{"compound": "the aqueous cleavage of the Si-N bond of Si(NH2)2F-NHSiH3 (a cluster model of silicon nitride) by HO2⁻ (keeping its O-O bond)", "system": "3 further explicit waters, etchant at 1 mol/L, associative path", "method": "r²SCAN-D4/SMD//B3LYP-D4", "remark": "this method missed its lab check; the change with temperature is unreliable; probably overstates the barrier, as another protonated group would leave first; ωB97M-V's Si-N barriers are far below those from measured etch rates", "base-10 logarithm of the per-bond Eyring rate in s⁻¹ at 80 °C and an etchant concentration of 1 mol L⁻¹": 5.6}